Calculated properties

Task: estimate the PBEsol ΔSCF on r²SCAN+rVV10 geometries result for a surface Ti atom (bonded to 5 N, and to 2 C of the adsorbate; 0.3 Å above the adsorbate-free surface's top heavy atom) beside intact adsorbed RuCpEt(CO)2 on bare TiN(100) (coverage 0.86 per nm²) (remark: its lab check passed, but had no case like this; its calibration, in a metal, may not carry over).
Answer: Ti 2p3/2 core-level binding energy relative to EF (calibrated against one experimental peak) 454.88 eV

Task: estimate the RPBE ΔSCF on r²SCAN+rVV10 geometries result for a surface Ti atom (bonded to 8 Si, and to Cl and W of the adsorbate; level with the adsorbate-free surface's top heavy atom; one of 2 alike) beside reacted WCl5 (split into Cl4W (on Si and Ti) and Cl (on Ti)) on TiSi2(001) (Strukturbericht C54, clean surface) (surface coverage 0.64 nm⁻²) (remark: its lab check passed, but had no case like this; the thin slab distorts; the surface is metastable, as it has a lower form; its calibration, in a metal, may not carry over; other products may be lower).
Answer: Ti 2p3/2 core-level binding energy relative to EF (calibrated against one experimental peak) 454.02 eV

Q: What does HSE06 ΔSCF on r²SCAN+rVV10 geometries give for a surface Ti atom (bonded to 5 O, and to O of the adsorbate; 2.7 Å below the adsorbate-free surface's top heavy atom; one of 2 alike) beside intact adsorbed RuO4 on chlorinated rutile TiO2(110), with 2.6 terminal Cl and 2.6 bridging Cl per nm² (coverage 0.87 per nm²) (remark: its lab check passed, but had no case like this; its calibration, in a metal, may not carry over; less sure, as electrons probably drifted into a level that the hole pulls down; less sure for a transition metal in a compound)?
A: The Ti 2p3/2 core ionization energy (relative to the vacuum level of the surface with no adsorbate, calibrated using one experimental peak) is 464.51 eV.